Computed values

Compound & System & Method & Remark & Thermodynamic energy threshold E$_{thr}$ at 0 K [eV] \\
\hline
gas-phase electron-impact dissociative ionization AlF(NH$_2$)$_2$ + e⁻ → F⁺ + Al(NH$_2$)$_2$ + 2e⁻ & - & r2SCAN-D4//ωB97X-D3(BJ) & not checked against measurements & 24.26 \\
the gas-phase dissociative ionization e⁻ + i-C4H10 → iBu + H⁺ + 2 e⁻ & parent molecule: isobutane & ωB97M-V//ωB97X-D3(BJ) & - & 17.76 \\
polar dissociation of an isolated FeH(CO) molecule to Fe(CO)⁺ and H⁻ by electron impact & - & B2GP-PLYP-D3(BJ)//ωB97X-D3(BJ) & not checked against measurements; spin-contaminated & 9.24 \\
dissociative attachment of a free electron to CrS$_3$ (gas phase, products CrS$_2$⁻ and S) & - & B2GP-PLYP-D3(BJ)//ωB97X-D3(BJ) & not checked against measurements & -0.30 \\
gas-phase ion-pair formation e⁻ + CuCl(vtms) → CuCl⁻ + SiMe3(vinyl)⁺ + e⁻ & vtms: vinyltrimethylsilane & r2SCAN-D4//ωB97X-D3(BJ) & not checked against measurements & 9.43 \\
gas-phase dissociative electron attachment e⁻ + Me2SO → CH3SO⁻ + CH3 & parent molecule: dimethyl sulfoxide & PBE0-D3(BJ)//ωB97X-D3(BJ) & not checked against measurements & 1.31 \\
the gas-phase dissociative ionization e⁻ + Mg(NEtMe)(OH) → Mg(NEtMe) + OH⁺ + 2 e⁻ & - & PBE0-D3(BJ)//ωB97X-D3(BJ) & not checked against measurements & 17.40 \\
polar dissociation of an isolated SnH$_3$(SH) molecule to SnH$_2$(SH)⁺ and H⁻ by electron impact & - & CCSD(T)//ωB97X-D3(BJ) & not checked against measurements & 9.69 \\
the gas-phase ion-pair formation e⁻ + GeCl3(NiPr2) → GeCl2(NiPr2)⁺ + Cl⁻ + e⁻ & - & r2SCAN-D4//ωB97X-D3(BJ) & not checked against measurements & 7.22 \\
gas-phase dissociative ionization e⁻ + PGMEA → CH3OCH2CHCH3 + OAc⁺ (rearranged) + 2 e⁻ & parent molecule: 1-methoxy-2-propyl acetate & r2SCAN-D4//ωB97X-D3(BJ) & - & 11.29 \\
gas-phase dissociative ionization e⁻ + BCl2(StBu) → BCl2⁺ + StBu + 2 e⁻ & - & ωB97M-V//ωB97X-D3(BJ) & not checked against measurements & 11.67 \\
electron-impact dissociative attachment of SiHBr gas forming SiH and Br⁻ & - & PBE0-D3(BJ)//ωB97X-D3(BJ) & not checked against measurements & 0.49 \\
gas-phase ion-pair formation e⁻ + IrCp(C2H4)2 → IrCp(C2H4)⁻ + C2H4⁺ + e⁻ & - & ωB97M-V//ωB97X-D3(BJ) & not checked against measurements & 11.43 \\
reaction GaH(PH$_3$)(g) + e⁻ → GaH⁺(g) + PH$_3$(g) + 2e⁻ & - & B2GP-PLYP-D3(BJ)//ωB97X-D3(BJ) & not checked against measurements & 8.61 \\
dissociative electron ionisation of an isolated CH$_2$Br$_2$ molecule into CHBr$_2$⁺, atomic hydrogen and 2 outgoing electrons & - & CCSD(T)//ωB97X-D3(BJ) & - & 12.20 \\
gas-phase dissociative ionization e⁻ + BHEt → BEt + H⁺ + 2 e⁻ & - & PBE0-D3(BJ)//ωB97X-D3(BJ) & not checked against measurements & 17.01 \\
the gas-phase dissociative electron attachment e⁻ + CrO2Cl(NH2) → CrO2(NH2) + Cl⁻ & - & B2GP-PLYP-D3(BJ)//ωB97X-D3(BJ) & not checked against measurements; the double hybrid and the other functionals disagree; spin-contaminated & 1.99 \\
the gas-phase dissociative electron attachment e⁻ + SiMe3(NH2) → SiMe2(NH2)⁻ + CH3 & - & r2SCAN-D4//ωB97X-D3(BJ) & not checked against measurements & 2.99 \\
the gas-phase dissociative ionization e⁻ + MoBr2(CO)2 → MoBr(CO)2 + Br⁺ + 2 e⁻ & - & CCSD(T)//ωB97X-D3(BJ) & not checked against measurements; a ground state's spin is unsure & 15.09 \\
gas-phase F⁺ formation via e⁻ + BeF → Be + F⁺ + 2e⁻ & - & PBE0-D3(BJ)//ωB97X-D3(BJ) & not checked against measurements & 23.30 \\
polar dissociation of an isolated SbH$_2$Cl molecule to SbHCl⁺ and H⁻ by electron impact & - & PBE0-D3(BJ)//ωB97X-D3(BJ) & not checked against measurements & 10.53 \\
gas-phase dissociative ionization e⁻ + TiF2(NMe2) → TiF2⁺ + NMe2 + 2 e⁻ & - & PBE0-D3(BJ)//ωB97X-D3(BJ) & not checked against measurements & 11.47 \\
the gas-phase dissociative ionization e⁻ + Zn(allyl)Cl → ZnCl⁺ + allyl + 2 e⁻ & - & B2GP-PLYP-D3(BJ)//ωB97X-D3(BJ) & not checked against measurements & 11.40 \\
gas-phase dissociative ionization e⁻ + NEtMe → NEt + CH3⁺ + 2 e⁻ & parent molecule: ethylmethylaminyl radical & CCSD(T)//ωB97X-D3(BJ) & not checked against measurements & 12.90 \\
gas-phase ion-pair formation e⁻ + Hf(NMe2)2(OEt) → Hf(NMe2)2⁺ + OEt⁻ + e⁻ & - & PBE0-D3(BJ)//ωB97X-D3(BJ) & not checked against measurements & 9.04 \\
the gas-phase ion-pair formation e⁻ + WSF4 → WSF3⁺ + F⁻ + e⁻ & - & PBE0-D3(BJ)//ωB97X-D3(BJ) & not checked against measurements & 10.10 \\
the gas-phase ion-pair formation e⁻ + Ge(SiH3) → Ge⁺ + SiH3⁻ + e⁻ & - & r2SCAN-D4//ωB97X-D3(BJ) & not checked against measurements & 8.99 \\
the gas-phase dissociative ionization e⁻ + Ir(C5Me5)(C2H4)2 → Ir(C2H4)2 + C5Me5⁺ + 2 e⁻ & - & r2SCAN-D4//ωB97X-D3(BJ) & not checked against measurements & 10.23 \\
gas-phase dissociative electron attachment e⁻ + BMe2(SMe) → BMe(SMe)⁻ + CH3 & - & CCSD(T)//ωB97X-D3(BJ) & not checked against measurements & 3.75 \\
the gas-phase dissociative ionization e⁻ + ZrCl3(NHMe) → ZrCl2(NHMe) + Cl⁺ + 2 e⁻ & - & r2SCAN-D4//ωB97X-D3(BJ) & not checked against measurements & 18.04 \\
gas-phase dissociative electron attachment e⁻ + 4-NCC6H4NH2 → C7H5N2 (SMILES N#Cc1ccc([NH])cc1) + H⁻ & parent molecule: 4-aminobenzonitrile & CCSD(T)//ωB97X-D3(BJ) & not checked against measurements & 3.25 \\
the gas-phase ion-pair formation e⁻ + PCl2(OiPr) → PCl(OiPr)⁺ + Cl⁻ + e⁻ & - & CCSD(T)//ωB97X-D3(BJ) & not checked against measurements & 7.22 \\